HSE06 predicts that In on the Sn site (InSn) in barium copper tin selenide (space group Ama2) (1/4 substitution) (remark: doubtful: a missing or small moment may come from starting with too little spin, or none) has a calculated HOMO-LUMO gap of 0.000 eV.

PBEsol predicts that As substituting for Te (site 4 of 5) in Ge6STe5 (space group P1) (1 in 10) has a calculated HOMO-LUMO gap of 0.000 eV.

BLYP+D3 predicts that a neutral P vacancy (site 4 of 6) in In8P6AsSb (space group Pm) (32-atom cell) has a calculated HOMO-LUMO gap of 0.000 eV.

PBEsol predicts that Si on the Ga site (SiGa) in GaIn<sub>3</sub>P<sub>2</sub>Sb<sub>2</sub> (space group P1) (1/4 substitution) has a calculated HOMO-LUMO gap of 0.000 eV.

HSE06 gives the neutral S vacancy (VS) (site 7 of 7) in Pb<sub>4</sub>S<sub>7</sub>SeSn<sub>4</sub> (space group Pm) (32 atoms per supercell) a calculated HOMO-LUMO gap of 0.000 eV.

LDA gives In7AlSb8 (space group Amm2) a calculated HOMO-LUMO gap of 0.000 eV.

HSE06 predicts that the neutral Ga vacancy (VGa) (site 5 of 5) in As<sub>5</sub>Ga<sub>5</sub>InSb (space group Pm) (24 atoms per supercell) has a calculated HOMO-LUMO gap of 0.000 eV.

HSE06 gives In on the Hg site (InHg) in zinc-blende mercury(II) selenide (1/16 substitution) a calculated HOMO-LUMO gap of 0.000 eV.

r2SCANh gives LiCaUF8 (space group I-4) a calculated HOMO-LUMO gap of 2.498 eV and a max. atomic spin moment m<sub>s</sub> of 0.864 μ_B.

LDA predicts that Ga on the Cd site (GaCd) in As<sub>3</sub>Cd<sub>2</sub>PSn<sub>2</sub> (space group C2) (1/8 substitution) has a calculated HOMO-LUMO gap of 0.000 eV.

r2SCAN predicts that the neutral In vacancy (VIn) (next to 1 As and 3 P) in Al<sub>5</sub>As<sub>4</sub>In<sub>2</sub>P<sub>3</sub> (space group P1) (42 atoms per supercell) has a calculated HOMO-LUMO gap of 0.000 eV.

LDA predicts that Se on the Br site (SeBr) in Ba<sub>2</sub>BrH<sub>3</sub> (space group P-3m1) (1/9 substitution) has a calculated HOMO-LUMO gap of 0.000 eV.

GFN1-xTB (tight binding) predicts that Bi on the Se site (BiSe) in SSeW (space group P-6m2) (dopant: Bi, 25%) has a calculated HOMO-LUMO gap of 0.000 eV.

HSE06 gives As<sub>3</sub>BiGa<sub>4</sub> (space group C2) a calculated HOMO-LUMO gap of 0.054 eV.

r2SCAN+SOC predicts that the neutral Se vacancy (VSe) in PbSSeSn (space group P2/m) (32 atoms per supercell) has a calculated HOMO-LUMO gap of 0.054 eV.

r2SCAN gives a neutral N-on-C antisite (NC) in C<sub>2</sub>N<sub>2</sub>PbS<sub>2</sub> (space group C2/c) (28 atoms per supercell) a calculated HOMO-LUMO gap of 1.012 eV.

r2SCAN+D4 predicts that Cd<sub>4</sub>HgS<sub>3</sub>Te<sub>2</sub> (space group Cm) has a calculated HOMO-LUMO gap of 0.000 eV.

HSE06 gives I on the Te site (ITe) in GaS<sub>2</sub>SbTe (space group Cc) (1/6 substitution) a calculated HOMO-LUMO gap of 0.953 eV, a net spin magnetisation per cell of 1 μ_B and a max. atomic spin moment m<sub>s</sub> of 0.278 μ_B.

r2SCAN predicts that Pb on the Pd site (PbPd) in pyrite-type palladium diselenide (1/8 substitution) has a calculated HOMO-LUMO gap of 0.000 eV.

r2SCAN+rVV10 predicts that Co substituting for Bi in SrBi2O6 (space group P-31m) (1 in 6) has a calculated HOMO-LUMO gap of 0.481 eV.

HSE06 predicts that a neutral K vacancy (next to 6 K and 4 Tl) in KTl (space group Cmce) (24-atom cell) has a calculated HOMO-LUMO gap of 0.000 eV, a net spin magnetisation per cell of 1 μ_B and a max. atomic spin moment m<sub>s</sub> of 0.056 μ_B.

CAM-B3LYP gives Fe on the Cd site (FeCd) in zinc-blende cadmium(II) telluride (1/16 substitution) a calculated HOMO-LUMO gap of 3.990 eV, a net spin magnetisation per cell of 4 μ_B and a max. atomic spin moment m<sub>s</sub> of 3.505 μ_B.

LDA gives Cs substituting for Ba in BaAuSb (space group P63/mmc) (1 in 8) a calculated HOMO-LUMO gap of 0.000 eV.

HSE06 gives a neutral P-on-Cu antisite (site 2 of 2) in MgCu2P2O8 (space group P1) (26-atom cell) a calculated HOMO-LUMO gap of 2.799 eV, a net spin magnetisation per cell of 0.000 μ_B and a max. atomic spin moment m<sub>s</sub> of 0.768 μ_B.

HSE06 gives P on the O site (PO) (next to 1 Te) in γ-tellurium(IV) oxide (space group P2<sub>1</sub>2<sub>1</sub>2<sub>1</sub>) (dopant: P, 6.25%) a calculated HOMO-LUMO gap of 1.660 eV, a net spin magnetisation per cell of 1 μ_B and a max. atomic spin moment m<sub>s</sub> of 0.540 μ_B.

optB88-vdW predicts that AgCuHgSnTe4 (space group I-4) has a calculated HOMO-LUMO gap of 0.000 eV.

PBEsol gives Si on the Al site (SiAl) (site 4 of 4) in Al<sub>7</sub>As<sub>5</sub>N<sub>2</sub> (space group Cm) (1/14 substitution) (remark: doubtful: it relaxed to a cell whose proportions differ from the given one's by over 8%) a calculated HOMO-LUMO gap of 0.000 eV.

HSE06 gives Bi substituting for Te (site 2 of 2) in Ge7S2Se3Te2 (space group Cm) (1 in 6) a calculated HOMO-LUMO gap of 0.000 eV.

WC predicts that a neutral Ge vacancy in TiRuFeGe (space group F-43m) (32-atom cell) (remark: doubtful: the moment doesn't fit the electron count, so bands are partly filled on this k-mesh) has a calculated HOMO-LUMO gap of 0.000 eV.

r2SCAN+D3(BJ)-ATM+SOC predicts that AlGaPSb (space group Pm) has a calculated HOMO-LUMO gap of 0.161 eV.

r2SCAN predicts that O substituting for F in Rb2OsF2Br4 (space group C2/m) (1 in 8) has a calculated HOMO-LUMO gap of 0.452 eV.

SOGGA predicts that GeC (space group P2/m) has a calculated HOMO-LUMO gap of 0.000 eV.